{"formula": "BaHfAl4", "sg": "F-43m", "case": "+1% biaxial strain in the (111) plane", "xc": "GGA-PBE", "electronic density of states near the Fermi level (within about 0.2 eV) [states/eV per atom]": 0.728, "energy relative to the unstrained structure [meV atom⁻¹]": 1.404, "avg. in-plane stress (+ = tension) [GPa]": 1.049}